Computed values

Task: estimate the transition-state theory on HSE06-D3(BJ)//r²SCAN+rVV10 result for the reaction Ru(dmbd)(CO)2* + H2 → RuH(CO)2(dmbd·H)* on wurtzite CoO(0001) with 5.7 bridging OH per nm² (a model of cobalt's native oxide), carrying the product of Ru(dmbd)(CO)3 → Ru(dmbd)(CO)2* + CO (supercell area 1.40 nm², p_gas = 10 Pa) (remark: not checked against measurements).
Answer: log10 k_fwd (k_fwd in s⁻¹, adsorbed reactant) at 250 °C -2.0

Q: What does rev-vdW-DF2//r²SCAN+rVV10 give for the reaction C2H2N3* + H2 → triazole + H* at a full inhibitor layer of 1,2,4-triazole (bound by triazole → C2H2N3* + ½ H2; 5.6 per nm²) on bare TiN(100) surface (1.78 nm² supercell) (remark: r2SCAN+rVV10 missed its lab check on layers' densities and losses; a higher saddle may lie on the way; the top comes before the co-reactant splits)?
A: The activation energy Ea referenced to the adsorbed state is 1.21 eV and the transition-state energy relative to the separated reactants is 1.15 eV.

Task: estimate the optB88-vdW//r²SCAN+rVV10 result for the reaction Ru(cymene)(chd·H)* + H2 → RuH(cymene)* + chd·H2 on amorphous TiO2 surface with 4.1 OH per nm², after Ru(cymene)(chd) adsorption via H transfer from O-H* to chd, giving O-Ru(cymene)(chd·H)* (1.46 nm² supercell) (remark: not checked against measurements; a lower path may exist; an approximate top, which may be no true saddle; one patch of a glass that a learned potential made).
Answer: activation energy Ea referenced to the adsorbed state 1.14 eV and transition-state energy relative to the separated reactants 1.03 eV

Task: estimate the transition-state theory on rev-vdW-DF2//r²SCAN+rVV10 result for the reaction MoO2Cl2 → MoOCl2* + O* at a full inhibitor layer of butylphosphonic acid (bound by BuPO3H2 → PC4H10O3* + ½ H2; 5.4 per nm²), less one molecule per cell, on bare Co(0001) surface (supercell area 1.47 nm², p_gas = 10 Pa) (remark: not checked against measurements; from a constrained structure, not a true saddle; the inhibitors move aside, over an unknown barrier; the top may be a constrained point on the way into the layer; with estimated vibrations).
Answer: log10 k_fwd (k_fwd in s⁻¹, adsorbed reactant) at 400 °C 3.8

Task: estimate the r²SCAN+rVV10 result for an inhibitor layer of trimethoxy(propyl)silane (bound by Si(nPr)(OMe)3 + H* → SiC5H13O2* + CH4O) on amorphous WO3 with 4.1 OH per nm² (a model of tungsten's native oxide) (1.46 nm² cell) (remark: this method missed its lab check on layers' densities and losses; one patch of a glass that a learned potential made).
Answer: saturation density of molecules, until sites are exhausted or further molecules bind over 0.5 eV more weakly than the first 2.0 molecules per nm²

Q: What does r²SCAN+rVV10 give for tricarbonyl(trimethylenemethane)ruthenium adsorbed on OH/H-terminated Si(100)-(2×1) (one of each per dimer, all OH on the same side of the dimer row) (1.18 nm² supercell) (remark: not checked against measurements)?
A: The energy change on adsorption of the intact molecule (negative if bound) is -0.56 eV.

Task: estimate the HSE06-D3(BJ)//r²SCAN+rVV10 result for the reaction [C2H6N]* + Ru(tmm)(CO)3 → [C2H6N]Ru(tmm)(CO)2* + CO (Ru(tmm)(CO)3 = tricarbonyl(trimethylenemethane)ruthenium) at a full inhibitor layer of (dimethylamino)trimethylsilane (bound by SiMe3(NMe2) → SiC3H9* + C2H6N*; 0.7 per nm²) on SiO2 (amorphous, dried, strained exposed Si, 1.4 free OH/nm²) (1.45 nm² supercell) (remark: not checked against measurements; an unconfirmed saddle; one patch of a glass that a learned potential made; the slab has a lower form).
Answer: transition-state energy relative to the separated reactants 1.51 eV and activation energy Ea referenced to the adsorbed state 2.30 eV

Q: What does optB88-vdW//r²SCAN+rVV10 give for the reaction Ta(NtBu)(NMe2)3 → C10H26N4Ta* + H* (by C-H scission; Ta(NtBu)(NMe2)3 = (tert-butylimido)tris(dimethylamido)tantalum) on bare Cu(111) surface (1.48 nm² supercell) (remark: r2SCAN+rVV10 missed its lab check on barriers)?
A: The activation energy Ea referenced to the adsorbed state is 1.01 eV and the transition-state energy relative to the separated reactants is -0.61 eV.

Q: What does transition-state theory on rev-vdW-DF2//r²SCAN+rVV10 give for the reaction [C4H9S]* + ZnEt2 → Et* + [C4H9S]ZnEt* (ZnEt2 = diethylzinc) at a full inhibitor layer of butanethiol (bound by BuSH → C4H9S* + ½ H2; 5.9 per nm²), less one molecule per cell, on bare Mo(110) surface (supercell area 1.54 nm², p_gas = 10 Pa) (remark: not checked against measurements; from a constrained structure, not a true saddle; the top may be a constrained point on the way into the layer; with estimated vibrations)?
A: The log10 k_fwd (k_fwd in s⁻¹, adsorbed reactant) at 250 °C is 8.2.

Q: What does transition-state theory on rev-vdW-DF2//r²SCAN+rVV10 give for the reaction N-H* + Ru(tmm)(CO)3 → N-Ru(CO)3(tmm·H)* (Ru(tmm)(CO)3 = tricarbonyl(trimethylenemethane)ruthenium) at a full inhibitor layer of pinacolborane (bound by HBpin + H* → BC6H12O2* + H2; 1.7 per nm²), less one molecule per cell, on NH2/NH-terminated amorphous Si3N4 (4.3 NH2/nm², 4.3 NH/nm²) (supercell area 1.16 nm², p_gas = 10 Pa) (remark: not checked against measurements; its edge-sharing tetrahedra may be unusually reactive; one patch of a glass that a learned potential made; the product can fall back, so it assumes a further step that takes 1 s; the slab has a lower form; with estimated vibrations)?
A: The log10(r_net / s⁻¹) per site at 150 °C, competing reactions neglected is -13.4, the log10(r_net / s⁻¹) per site at 250 °C, competing reactions neglected is -13.4 and the log10(r_net / s⁻¹) per site at 350 °C, competing reactions neglected is -13.4.

Task: estimate the HSE06-D3(BJ)//r²SCAN+rVV10 result for the reaction Ge-H* + MoF6 → Ge-MoF5* + HF on H-covered Si0.5Ge0.5(100)-(2×1) in which both atoms of every dimer carry one H each (1.22 nm² supercell) (remark: not checked against measurements; one random arrangement of the alloy).
Answer: ΔE, separated reactants → adsorbed products -0.29 eV, reaction energy from the separated reactants to the separated products -0.16 eV and desorption energy E_des of the gas-phase product 0.13 eV

Q: What does transition-state theory on rev-vdW-DF2//r²SCAN+rVV10 give for the reaction [C2H5O]* + Hf(MeCp)2Me(OMe) → Me* + [C2H5O]Hf(MeCp)2(OMe) (Hf(MeCp)2Me(OMe) = methoxo(methyl)bis(methylcyclopentadienyl)hafnium) at a full inhibitor layer of ethanol (bound by EtOH + OH* → C2H5O* + H2O; 5.9 per nm²) on amorphous HfO2 surface with an OH density of 6.7 nm⁻² (supercell area 1.19 nm², p_gas = 10 Pa) (remark: not checked against measurements; a higher saddle may lie on the way; one patch of a glass that a learned potential made; with estimated vibrations)?
A: The log10(r_net / s⁻¹) per site at 150 °C, competing reactions neglected is -39.0, the log10(r_net / s⁻¹) per site at 250 °C, competing reactions neglected is -32.4 and the log10(r_net / s⁻¹) per site at 350 °C, competing reactions neglected is -27.8.

Task: estimate the r²SCAN+rVV10 result for the reaction HfCp(NMe2)3 → C11H22HfN3* + H* (by C-H scission; HfCp(NMe2)3 = (cyclopentadienyl)tris(dimethylamido)hafnium) at a full inhibitor layer of butyltrihydroxysilane (bound by Si(nBu)(OH)3 → SiC4H11O3* + ½ H2; 5.1 per nm²), less one molecule per cell, on bare Ru(0001) (1.57 nm² cell) (remark: not checked against measurements; a higher saddle may lie on the way; an unconfirmed saddle; the reference layer relaxed to a lower form).
Answer: transition-state energy relative to the separated reactants 1.86 eV, activation energy Ea referenced to the adsorbed state 2.59 eV and ΔETS = ETS(with inhibitor) − ETS(without inhibitor), best site on each surface 4.91 eV

Q: What does transition-state theory on r²SCAN+rVV10 give for the reaction Hf(NMe2)4 → Hf(NMe2)3* + NMe2* (Hf(NMe2)4 = tetrakis(dimethylamido)hafnium) at a full inhibitor layer of aniline (bound by aniline → C6H6N* + H*; 2.7 per nm²) on pristine NiSi(010) in the Pnma setting, where b is the smallest lattice parameter (supercell area 1.13 nm², p_gas = 10 Pa) (remark: not checked against measurements; from a constrained structure, not a true saddle; the slab has a lower form; with estimated vibrations)?
A: The log10(A / s⁻¹) for the reaction from the adsorbed state at 250 °C is 8.2 and the log10 k_fwd (k_fwd in s⁻¹, adsorbed reactant) at 250 °C is -18.4.

Task: estimate the rev-vdW-DF2//r²SCAN+rVV10 result for the reaction Hf(MeCp)2Me(OMe) → Hf(MeCp)2(OMe)* + Me* (Hf(MeCp)2Me(OMe) = methoxo(methyl)bis(methylcyclopentadienyl)hafnium) on bare Pt(111) surface (1.07 nm² supercell) (remark: r2SCAN+rVV10 missed its lab check on barriers; a higher saddle may lie on the way; an approximate top, which may be no true saddle; its electronic state is in doubt; the saddle may be that of another motion).
Answer: activation energy Ea referenced to the adsorbed state 0.32 eV and transition-state energy relative to the separated reactants -1.41 eV

Task: estimate the transition-state theory on rev-vdW-DF2//r²SCAN+rVV10 result for the reaction HfCl4 → HfCl3* + Cl* at a full inhibitor layer of phenol (bound by phenol → C6H5O* + ½ H2; 2.7 per nm²), less one molecule per cell, on bare W(110) (1.48 nm² cell, gas at 10 Pa) (remark: not checked against measurements; the product can fall back, so it assumes a further step that takes 1 s; with estimated vibrations).
Answer: log10(r_net / s⁻¹) per site at 150 °C, competing reactions neglected -5.7, log10(r_net / s⁻¹) per site at 250 °C, competing reactions neglected -4.5 and log10(r_net / s⁻¹) per site at 350 °C, competing reactions neglected -3.7